Simulation summary

Compound  Symmetry  Method  Remark  Maximum zone-center phonon frequency (no LO-TO splitting) [1/cm]
orthorhombic Gd2WO6  P212121, no. 19  r²SCAN  without LO-TO splitting  834